Crystal	Symmetry	measured	Method	Result
CdSnBi2	Fm-3m, #225	-	r²SCAN+rVV10	occupied Bi 6s band centre relative to EF -10.94 eV; n(Bi 6p) per atom summed over filled states 3.3; occupied Bi 6p band centre relative to EF -2.80 eV
LaYPdAu	Amm2, #38	-	DFT (r2SCAN)	shortest La–Pd bond length 2.91 angstrom; shortest Pd–Au bond length 2.99 angstrom; shortest Y–Au bond length 3.02 angstrom
beta′-lithium nickel phosphate	-	-	r²SCAN+U	me* along a 1.8 m_0; me*[001] 4.8 m_0
Zr2Ga	P63/mmc, #194	-	DFT (r2SCAN)	real part ε1 of the complex permittivity for 633 nm light 6.2; imaginary part of the dielectric function at 633 nm 20
Mg4Ag5Zn	P4/mmm, #123	-	DFT (r2SCAN)	interband imaginary permittivity ε″ at 3 eV 5.2; interband imaginary permittivity ε″ at 5 eV 2.4
Rh2PtGe4	C2/m	-	DFT (r2SCAN)	total DOS at the Fermi energy calculated with SOC 0.34 per eV per atom
C18H13NO4	P-1, #2	-	r²SCAN+rVV10	splitting of the top two valence bands 0.01 eV
TiVS3	P21/m, #11	-	DFT (r2SCAN)	logarithmic derivative of the magnetic moment with respect to volume 1.11; bulk modulus under hydrostatic loading 67.7 GPa
tetragonal potassium hexachlorostannate(IV)	P4/mnc, #128	K2SnCl6 (cubic, Fm-3m): density 2.71 g/cm³	r²SCAN+rVV10	volumetric mass density 2.82 g cm⁻³
Rb3CuHg2Cl9	C2/m, #12	-	r²SCAN+U+rVV10	n(Cl 3p) per atom summed over filled states 5.6; occupied Cl 3p band centre relative to the VBM -2.03 eV
BaV(PO4)2	P-1	-	r²SCAN+U	n(Ba 5p) per atom summed over filled states 6.0; occupied Ba 5p band centre relative to the VBM -11.15 eV; n(V 3d) per atom summed over filled states 2.9; occupied V 3d band centre relative to the VBM -3.80 eV; n(P 3p) per atom summed over filled states 1.0; occupied P 3p band centre relative to the VBM -5.92 eV
Sc2Ni3B6	Cmmm	-	DFT (r2SCAN)	reflectivity for light of wavelength 450 nm 50 %; reflectivity for light of wavelength 550 nm 53 %; reflectivity for light of wavelength 633 nm 56 %; reflectivity for light of wavelength 650 nm 57 %